First-principles data

MoHfSi [Pnma, orthorhombic], (010) slab, 6.9-Å-thick slab | PET-OMat-S (machine-learned potential) | γ_surf: 2.56 J/m^2